Computed values

| Formula | Case | Theory | Remark | Result |
|---|---|---|---|---|
| amorphous In-Ga-Zn-O (In:Ga:Zn = 2:1:3) | O atom (neighbours Ga at 1.92 Å (which has 5 O), Zn at 1.94 Å (4 O), In at 2.10 Å (6 O)), quenched sample no. 1, free of defects, convolved with a 1 eV broadening function, energies calibrated on the observed peak of ZnO | r2SCAN with a full core hole | not checked against measurements; a learned potential made the glass | peak cross-section of the O K-edge absorption (1st of 4 peaks) 1.16 Mb; peak cross-section of the O K-edge absorption (2nd of 4 peaks) 0.63 Mb; peak cross-section of the O K-edge absorption (3rd of 4 peaks) 0.70 Mb; peak cross-section of the O K-edge absorption (4th of 4 peaks) 0.50 Mb |
| amorphous InGaZnO4 quenched at 3 K/ps | O atom (of a hydroxyl; neighbours Zn at 2.01 Å (which has 4 O), In at 2.28 Å (6 O), In at 2.30 Å (5 O); H at 0.987 Å; 0.99 Å from the defect) at interstitial H (charge +1; as a hydroxyl; nearest metals Zn at 2.4 Å, In at 2.6 Å, In at 2.7 Å, Zn at 2.9 Å and Zn at 3.0 Å), 1 eV line broadening, absolute energy scale set by the measured peak of ZnO | r2SCAN with a full core hole | not checked against measurements; a learned potential made the glass | peak cross-section of the O K-edge absorption (1st of 3 peaks) 1.03 Mb; peak cross-section of the O K-edge absorption (2nd of 3 peaks) 1.22 Mb; peak cross-section of the O K-edge absorption (3rd of 3 peaks) 0.39 Mb |
| amorphous In-Ga-Zn-O (In:Ga:Zn = 1:2:1) | O atom (neighbours Ga at 1.89 Å (which has 5 O), Zn at 2.04 Å (4 O), In at 2.19 Å (6 O), In at 2.32 Å (7 O)), quenched sample no. 7, free of defects, convolved with a 1 eV broadening function, energies calibrated on the observed peak of ZnO | LAK with a full core hole on r2SCAN geometries | not checked against measurements; a learned potential made the glass | peak cross-section of the O K-edge absorption (1st of 4 peaks) 1.09 Mb; peak cross-section of the O K-edge absorption (2nd of 4 peaks) 0.78 Mb; peak cross-section of the O K-edge absorption (3rd of 4 peaks) 0.47 Mb; peak cross-section of the O K-edge absorption (4th of 4 peaks) 0.39 Mb |
| amorphous In-Ga oxide (In:Ga = 1:1) | O atom (neighbours Ga at 1.88 Å (which has 4 O), Ga at 1.95 Å (5 O), In at 2.09 Å (5 O)), defect-free, quenched sample 5, 1 eV broadening, energy scale calibrated to ZnO's measured peak | r2SCAN with half a core hole | not checked against measurements; a learned potential made the glass | peak cross-section of the O K-edge absorption (1st of 3 peaks) 1.34 Mb; peak cross-section of the O K-edge absorption (2nd of 3 peaks) 0.68 Mb; peak cross-section of the O K-edge absorption (3rd of 3 peaks) 0.73 Mb |
| amorphous GaZnO_x (Ga/Zn = 5/1) | O atom (neighbours Ga at 1.84 Å (which has 4 O), Ga at 1.89 Å (4 O), Ga at 1.92 Å (4 O); 2.33 Å from the defect) at an O vacancy (charge +2; the missing O was bonded to 3 Ga; nearest metals Ga at 1.9 Å, Ga at 2.2 Å, Ga at 2.3 Å, Ga at 3.0 Å and Ga at 3.5 Å), 1 eV line broadening, absolute energy scale set by the measured peak of ZnO | r2SCAN with a full core hole | not checked against measurements; a learned potential made the glass | peak cross-section of the O K-edge absorption (1st of 2 peaks) 1.30 Mb; peak cross-section of the O K-edge absorption (2nd of 2 peaks) 0.93 Mb |
| a-Ga2O3 | O atom (neighbours Ga at 1.81 Å (which has 4 O), Ga at 1.83 Å (4 O)), quenched sample no. 5, free of defects, convolved with a 1 eV broadening function, energies calibrated on the observed peak of ZnO | LAK with a full core hole on r2SCAN geometries | not checked against measurements; a learned potential made the glass | peak cross-section of the O K-edge absorption (1st of 3 peaks) 1.29 Mb; peak cross-section of the O K-edge absorption (2nd of 3 peaks) 0.63 Mb; peak cross-section of the O K-edge absorption (3rd of 3 peaks) 0.39 Mb |
| amorphous In-Ga-Zn-O (In:Ga:Zn = 10:1:1) | O atom (neighbours Ga at 1.88 Å (which has 4 O), In at 2.10 Å (6 O), In at 2.25 Å (5 O), Zn at 2.44 Å (5 O); 3.33 Å from the defect) at an O vacancy (charge +2; the missing O was bonded to 3 In and 1 Ga; nearest metals Ga at 2.0 Å, In at 2.3 Å, In at 2.4 Å, In at 2.9 Å and In at 3.5 Å), 1 eV line broadening, absolute energy scale set by the measured peak of ZnO | r2SCAN with half a core hole | not checked against measurements; a learned potential made the glass; includes a lasting rearrangement of the glass | peak cross-section of the O K-edge absorption (1st of 2 peaks) 0.94 Mb; peak cross-section of the O K-edge absorption (2nd of 2 peaks) 1.21 Mb |
| amorphous In-Ga-Zn-O (In:Ga:Zn = 3:2:1) | O atom (neighbours Ga at 1.84 Å (which has 5 O), In at 2.03 Å (5 O), In at 2.15 Å (6 O)), quenched sample no. 4, free of defects, convolved with a 1 eV broadening function, energies calibrated on the observed peak of ZnO | LAK with a full core hole on r2SCAN geometries | not checked against measurements; a learned potential made the glass | peak cross-section of the O K-edge absorption (1st of 2 peaks) 0.79 Mb; peak cross-section of the O K-edge absorption (2nd of 2 peaks) 1.15 Mb |